Computed values

With GGA-PBEsol, we obtain for MnAuNiIn [P-43m] a N(E) within ~0.4 eV of E_F of 0.481 states/eV per atom, a spin polarization around the Fermi energy of -8.14 %, a maximum spin magnetic moment on a single atom of 3.615 μ_B and a relative energy E_rel (reference: F-43m ordering) of 2.895 meV atom⁻¹.
With AM05, we obtain for ordered CuSe0.25Te0.75 [P-6m2] (remark: doubtful: it includes the strain energy of another functional's geometry) an E_form of 0.02 eV atom⁻¹.
Calculations on GeZnSSe [P-6m2] with rev-vdW-DF2 yield a length of lattice vector a of 3.887 Å, a density of 3.893 g cm⁻³ and a nearest-neighbor distance averaged over all atoms of 2.430 Å.
With MS2, we obtain for AsSbSe2Te [R3m] a reciprocal of the direction-averaged inverse hole effective mass of 0.115 m_0.